Computed values

| Crystal | Space group | System | Functional | Volume per atom [Å3/atom] |
|---|---|---|---|---|
| Sr2TiSnO6 | P4/mmm | at 5 GPa | MACE-MPA-0 (machine-learned potential) | 12.6 |